Calculated properties

IrAl3 [#63] was studied in r2SCAN, where its mean atomic volume equals 15.3 Å³/atom.
a CoNi2Sn4(110) slab [#12] (11.3 Å film) was studied in WC (remark: doubtful: it includes the strain energy of another functional's geometry), where its E_surf equals 1.45 J/m².